Calculated properties

tetragonal Ba$_{4}$PbTe$_{5}$ (space group I4/mmm)
functional: DFT-HSE06
cell volume per atom: 42 Å³ per atom